Simulation summary

- Hf₂Pt₃Pd₃ (P6₃/mmc), neutral missing Hf atom (site 1 of 2), 32-atom cell, from the pure elements: DFT (PBEsol) formation enthalpy 6.5 eV
- Zn8S3Se3Te2 (P3m1), neutral Se-on-Te antisite (site 1 of 2), 48-atom cell, from the pure elements: vdW-DF3-opt1 (remark: doubtful: it includes the strain energy of another functional's geometry) formation enthalpy -0.8 eV